Calculated properties

RhAs3 (rhodium triarsenide) (Im-3) by HSEsol → formation energy from the elements -0.65 eV atom⁻¹
CsCl-type thallous bromide by BEEF-vdW → C33 32.3 GPa, C44 5.1 GPa, C66 5.1 GPa; vs observed: C44 7.57 GPa (cubic, single crystal, 298 K)
Lu5Ge3 (P6_3/mcm) by r²SCAN → atomic volume 22.8 Å^3/atom
ReSi (P213), on the r2SCAN structure by RPA → atomization energy per atom 6.41 eV atom⁻¹